Calculated properties

Compound; System; Functional; Remark; Activation barrier from the separately adsorbed reactants [eV]
the reaction cyclo[C(O)CHCH2CHCHCHCHCH]* + O* → cyclo[C(O)CCH2CHCHCHCHCH]* + OH* on Rh(100); -; r²SCAN+rVV10//rev-vdW-DF2; the same calculation in rev-vdW-DF2 missed its lab check; 1.09
reaction Ru(cymene)(chd)* + O* → Ru(cyclo[CH2CHCHCHCHCH])(cymene)* + OH* on Ru(10-15) precovered with 5.9 O per nm²; 1.69 nm² cell, chd: 1,3-cyclohexadiene, cymene: p-cymene; r²SCAN+rVV10//rev-vdW-DF2; "the same calculation in rev-vdW-DF2 missed its lab check on clean surfaces' barriers; the layer rearranges into a higher form than its reference, and a lower one may exist; an adsorbate's ring lies on the surface, and has nearly left its metal; an adsorbed state may be short-lived; it may split as it lands; the barrier may be far too high, as the path may not begin at the reactant's lowest pose; the search may have missed a lower arrangement of the layer"; 1.40